* Ta3WRu2 (P4/mmm, tetragonal): PBEsol+DMFT largest lasting moment of a d shell in the paramagnet 0.128 μB, largest instantaneous moment of a d shell 1.502 μB, mass enhancement of the quasiparticles 1.099
* CsNO2 (P3_121, trigonal), radium-on-cesium substitution, substitution level 1/9: HSE06 calculated widest gap near the Fermi level 3.050 eV, calculated gap between filled and empty levels 0.120 eV, net spin moment of the cell 1 μB, largest spin moment on one atom 0.184 μB
* ZnAlSbTe(11-20) surface (R3m, rhombohedral), t_film = 6.5 Å: PBEsol surface energy 0.51 J/m2
* YbMn2Ge2(100) surface (I4/mmm, tetragonal), t_film = 7.8 Å: HISS calculated band gap 0.00 eV